Calculated properties

We ran MACE-MPA-0 (machine-learned potential) on La₂YO₂ in I4/mmm, tetragonal and found that its polycrystalline shear modulus in the Voigt-Reuss-Hill approximation is 18.79 GPa, its Young's modulus (Voigt–Reuss–Hill average) is 47.37 GPa, its elastic stiffness coefficient c11 is 73.87 GPa, its elastic stiffness coefficient c12 is 8.59 GPa, its elastic stiffness coefficient c13 is 15.48 GPa and its elastic stiffness coefficient c33 is 70.37 GPa.
We ran DFT (PBEsol) on ZnHg₅S₂Te₄ in P3m1, trigonal and found that its polycrystalline shear modulus in the Voigt-Reuss-Hill approximation is 15.13 GPa, its Young's modulus (Voigt–Reuss–Hill average) is 40.96 GPa, its elastic stiffness coefficient c11 is 70.96 GPa, its elastic stiffness coefficient c12 is 35.37 GPa, its elastic stiffness coefficient c13 is 32.04 GPa and its elastic stiffness coefficient c33 is 79.81 GPa.
We ran PET-MAD-S 1.6 (machine-learned potential) on Zn4SSe2Te in R3m and found that its polycrystalline shear modulus in the Voigt-Reuss-Hill approximation is 29.59 GPa, its Young's modulus (Voigt–Reuss–Hill average) is 76.08 GPa, its elastic stiffness coefficient c11 is 103.7 GPa, its elastic stiffness coefficient c12 is 38.98 GPa, its elastic stiffness coefficient c13 is 33.28 GPa and its elastic stiffness coefficient c33 is 114.2 GPa.
When Cu₂Zn₃Ga₃ in R32, rhombohedral is calculated with PET-OMAD-S (machine-learned potential), the polycrystalline shear modulus in the Voigt-Reuss-Hill approximation is 34.33 GPa, the Young's modulus (Voigt–Reuss–Hill average) is 91.42 GPa, the elastic stiffness coefficient c11 is 133.5 GPa, the elastic stiffness coefficient c12 is 67.32 GPa, the elastic stiffness coefficient c13 is 69.87 GPa and the elastic stiffness coefficient c33 is 132.9 GPa.
When CaSbO₃ in C2/m, monoclinic is calculated with MACE-MPA-0 (machine-learned potential), the polycrystalline shear modulus in the Voigt-Reuss-Hill approximation is 35.65 GPa, the Young's modulus (Voigt–Reuss–Hill average) is 97.47 GPa, the isotropic Poisson ratio (VRH) is 0.367, the longitudinal wave speed cL in a polycrystal is 5.837 km/s, the aggregate shear-wave velocity VS is 2.674 km/s and the elastic-constant Debye temperature TD is 372.4 K.
We ran PET-OMat-S (machine-learned potential) on V₂Mn₃Al in Cmmm, orthorhombic and found that its polycrystalline shear modulus in the Voigt-Reuss-Hill approximation is 96.88 GPa, its Young's modulus (Voigt–Reuss–Hill average) is 235.7 GPa, its isotropic Poisson ratio (VRH) is 0.216, its longitudinal wave speed cL in a polycrystal is 6.354 km/s, its aggregate shear-wave velocity VS is 3.822 km/s and its elastic-constant Debye temperature TD is 545.8 K.
When Ti₅MoCu₂ in I4/mmm, tetragonal is calculated with MACE-MPA-0 (machine-learned potential), the polycrystalline shear modulus in the Voigt-Reuss-Hill approximation is 37.16 GPa, the Young's modulus (Voigt–Reuss–Hill average) is 100.1 GPa, the elastic stiffness coefficient c11 is 173.5 GPa, the elastic stiffness coefficient c12 is 68.36 GPa, the elastic stiffness coefficient c13 is 85.38 GPa and the elastic stiffness coefficient c33 is 152.9 GPa.
We ran PET-OMAD-S (machine-learned potential) on Y2AlInN4 in Cmmm and found that its polycrystalline shear modulus in the Voigt-Reuss-Hill approximation is 107.6 GPa, its Young's modulus (Voigt–Reuss–Hill average) is 262.1 GPa, its isotropic Poisson ratio (VRH) is 0.219, its longitudinal wave speed cL in a polycrystal is 6.981 km/s, its aggregate shear-wave velocity VS is 4.189 km/s and its elastic-constant Debye temperature TD is 591.0 K.
When C₁₄H₈Se₂ in P2₁/c, monoclinic is calculated with PET-OMAD-S+D3(BJ) (machine-learned potential), the polycrystalline shear modulus in the Voigt-Reuss-Hill approximation is 5.93 GPa, the Young's modulus (Voigt–Reuss–Hill average) is 15.24 GPa and the isotropic Poisson ratio (VRH) is 0.285.
We ran PET-MAD-S 1.6 (machine-learned potential) on Y₂Ga₂Se in R3̄m, rhombohedral and found that its polycrystalline shear modulus in the Voigt-Reuss-Hill approximation is 47.49 GPa, its Young's modulus (Voigt–Reuss–Hill average) is 116.8 GPa, its elastic stiffness coefficient c11 is 151.1 GPa, its elastic stiffness coefficient c12 is 40.64 GPa, its elastic stiffness coefficient c13 is 39.90 GPa and its elastic stiffness coefficient c33 is 112.3 GPa.
We ran DFT (PBEsol) on In2BiP in P-4m2 and found that its polycrystalline shear modulus in the Voigt-Reuss-Hill approximation is 17.83 GPa, its Young's modulus (Voigt–Reuss–Hill average) is 47.53 GPa, its elastic stiffness coefficient c11 is 75.79 GPa, its elastic stiffness coefficient c12 is 28.74 GPa, its elastic stiffness coefficient c13 is 37.74 GPa and its elastic stiffness coefficient c33 is 66.93 GPa.
When uranium diarsenide (UAs₂) in P4/nmm, tetragonal is calculated with MACE-MPA-0 (machine-learned potential), the polycrystalline shear modulus in the Voigt-Reuss-Hill approximation is 54.75 GPa, the Young's modulus (Voigt–Reuss–Hill average) is 138.5 GPa, the elastic stiffness coefficient c11 is 168.9 GPa, the elastic stiffness coefficient c12 is 98.09 GPa, the elastic stiffness coefficient c13 is 49.52 GPa and the elastic stiffness coefficient c33 is 160.2 GPa.